An O atom (bonded to 2 In and 2 Zn; to 1 In and 3 Zn without the defect; 3.40 Å from the defect) at interstitial H (charge -1; as H on metal; nearest metals Zn at 1.6 Å, Zn at 1.9 Å, Zn at 2.1 Å, Zn at 2.3 Å and Zn at 3.0 Å) in amorphous In-Ga-Zn oxide (In:Ga:Zn = 2:1:3) was studied in r2SCAN (remark: not checked against measurements; a learned potential made the glass; usually not the lowest form at this charge; without the cell's charged background, about 0.2 eV higher per unit of positive charge; with the core hole its sign may differ), where its initial-state O 1s binding-energy shift (relative to its element's mean in the defect-free film) equals -0.93 eV and its initial-state O 1s binding-energy shift (relative to the same atom without the defect) equals 0.09 eV.
SiClCH3 on the (111) surface of copper was studied in rev-vdW-DF2, where its net Bader charge on the adsorbate equals 0.15 e, its work function change on adsorption (one adsorbate per 0.9 nm²) equals -0.26 eV and its highest harmonic wavenumber of the adsorbate equals 3020 cm-1.
The reaction Si-H* + SiH4 → Si-SiH3* + H2 (ligand exchange on a hydrogen-ended surface) on hydrogen-passivated Si(100)-2×1 surface with one H bonded to each dimer Si atom (in-plane supercell area of 1.18 nm²) was studied in transition-state theory on rev-vdW-DF2//r2SCAN+rVV10 (remark: not checked against measurements), where its log10 of the rate of crossing the barrier in s⁻¹ (from the gas at 1 Torr, per free site, 100 °C) equals -26.2, its log10 of the rate of crossing the barrier in s⁻¹ (from the gas at 1 Torr, per free site, 200 °C) equals -20.0, its log10 of the rate of crossing the barrier in s⁻¹ (from the gas at 1 Torr, per free site, 300 °C) equals -15.9, its log10 of the rate of crossing the barrier in s⁻¹ (from the gas at 1 Torr, per free site, 400 °C) equals -13.0, its log10 of the rate constant of crossing the barrier in s⁻¹ (from the adsorbed state, 100 °C) equals -19.7 and its log10 of the rate constant of crossing the barrier in s⁻¹ (from the adsorbed state, 200 °C) equals -13.1.
Within PBEsol ΔSCF on r2SCAN+rVV10 geometries, an S atom (bonded to 2 H, and to Hf of the surface; donating an H bond to O) of intact adsorbed H2S on (-111)-oriented monoclinic HfO2 after surface hydroxylation (2.3 × 10¹⁴ terminal and 2.3 × 10¹⁴ bridging OH groups/cm²) (at a coverage of 0.76/nm²) (remark: its lab check passed, but had no case like this) is found to have a core-level S 2p3/2 binding energy (from the vacuum level of the adsorbate-free surface, calibrated to one measured line) of 168.34 eV.